Computed values

interstitial hydrogen near the interface between amorphous SiO2 and amorphous InGaZnO4 in model 2, amorphous InGaZnO4 layer, 5.0 Å away from interface 1, bonded to 1 oxygen when the charge is +1 and to 2 indium when it is -1
functional: HSE06
remark: one site in one model; one charge is only metastable; the glass itself may hold the carrier; this method missed its lab check
thermodynamic charge-state transition energy (+1/-1) measured from the valence band top of amorphous InGaZnO4: 3.43 eV
separation between the amorphous InGaZnO4 conduction-band edge and the +1/-1 trap level, EC − Et: -0.80 eV
thermodynamic charge-state transition energy (+1/-1) measured from the valence band top of amorphous SiO2: 4.88 eV
separation between the amorphous SiO2 conduction-band edge and the +1/-1 trap level, EC − Et: 2.60 eV